{"formula": "ZrTi5Ga2C2", "sg": "No. 38", "xc": "SevenNet-l3i5 (machine-learned potential)", "transverse speed of sound in a polycrystal [km/s]": 3.035, "elastic Debye temperature [K]": 411.3}
{"formula": "Ti4FeCoIn2", "sg": "P-1", "xc": "DFT (PBEsol)", "formation energy [eV per atom]": -0.30}
{"formula": "YSc3Cu4", "sg": "No. 123", "case": "tantalum-for-scandium substitution (site 3 of 3), 1/12 substitution", "xc": "r2SCAN+SOC", "remark": "doubtful: the average over energy may be far from the value at the Fermi level itself, and can even change the other way", "density of states within about 0.4 eV of the Fermi level [states/eV per atom]": 0.704}
{"formula": "Fe2Pt2Cu5Ni", "sg": "No. 6", "xc": "MACE-MPA-0 (machine-learned potential)", "volume [Å³ per atom]": 13.0}
{"formula": "Cr2ZrS4", "sg": "No. 12", "case": "(001) surface, 5.4 Å thick layer", "xc": "DFT (r2SCAN)", "calculated band gap [eV]": 0.00}
{"formula": "ZrRuSb", "sg": "F-43m", "case": "(110) surface, 15.5 Å film", "xc": "DFT (PBEsol)", "work function [eV]": 4.00}
{"formula": "Ti2Si3C5", "sg": "No. 8", "xc": "DFT (r2SCAN)", "remark": "doubtful", "mean electron effective mass [electron masses]": 1.12}
{"formula": "La2ReO5", "sg": "No. 87", "case": "(100) surface, 8.9 Å thick layer", "xc": "DFT (r2SCAN)", "remark": "doubtful: it includes the strain energy of another functional's geometry", "surface energy [J/m²]": 1.28}